Simulation summary

At the r²SCAN+SOC level, ScZrS (100) (space group P4/nmm) (film 3.6 angstroms in thickness) shows a work function φ of 3.22 eV.

According to HSE12s, L12 VRh3 (311) (film 4.5 angstroms in thickness) has a work function φ of 4.84 eV.

At the DFT-r2SCAN level, Hf4MnRh3 (110) (space group P4/mmm) (film 4.5 angstroms in thickness) (remark: doubtful) shows a work function φ of 3.97 eV.

At the DFT (LDA) level, a (001) film of Pd2Al (about 15 Å thick, with Pt for the outermost Pd) shows a work function φ of 5.57 eV.